First-principles data

rev-vdW-DF2//r2SCAN+rVV10 predicts that HfCl4 adsorbed on a full inhibitor layer of (dimethylamino)trimethylsilane (bound by SiMe3(NMe2) + H* → SiC3H9* + C2H7N; 3.4 per nm²), less one molecule per cell, on amorphous InGaZnO4 with 6.9 OH per nm² (1.16 nm² cell) (remark: not checked against measurements; it binds more strongly between the inhibitors; one patch of a glass that a learned potential made; the slab has a lower form) has a molecular adsorption energy (negative if bound) of -0.43 eV.